TiCoNi2Al2 (P3m1), (11-20) surface, 4.1 Å film; GGA-PBE; average nearest-neighbor distance ⟨dNN⟩ 2.398 Å; geometric slab thickness excluding atomic radii 2.199 Å; shortest interatomic distance d_min 2.274 Å
TaMoS4 (Pm), sheet, 2 layers; r2SCAN+rVV10; workfunction 6.12 eV